Simulation summary

transition-state theory on r²SCAN+rVV10 (no better than guessing on published processes) predicts that the initial uptake of HfCl4 after the inhibitor pyridine (100 Pa; a layer with a one-molecule gap in each cell wherever it stays) on Cu(111) (clean) vs. a-Al<sub>2</sub>O<sub>3</sub> (7.2 OH nm⁻²) (gas-phase precursor at a pressure of 10 Pa) (remark: this method missed its lab check on sticking probabilities; first steps on ideal surfaces, not a film's selectivity; one patch of a glass that a learned potential made; the limits are for a further step that takes 1 s or no time; the slab has a lower form; this approach missed its lab check on selectivity; uptake on Al2O3 may be too high; uptake on Cu(111) is rough) has a lower bound on the base-10 logarithm of the uptake rate on Cu(111) relative to Al<sub>2</sub>O<sub>3</sub> at 150 °C of -7.9, a lower bound on the base-10 logarithm of the uptake rate on Cu(111) relative to Al<sub>2</sub>O<sub>3</sub> at 250 °C of -9.4, a lower bound on the base-10 logarithm of the uptake rate on Cu(111) relative to Al<sub>2</sub>O<sub>3</sub> at 350 °C of -7.2, an upper end of the range of log10(rate on Cu(111) / rate on Al<sub>2</sub>O<sub>3</sub>) for uptake at 150 °C of 0.0, an upper end of the range of log10(rate on Cu(111) / rate on Al<sub>2</sub>O<sub>3</sub>) for uptake at 250 °C of 0.0 and an upper end of the range of log10(rate on Cu(111) / rate on Al<sub>2</sub>O<sub>3</sub>) for uptake at 350 °C of 0.0.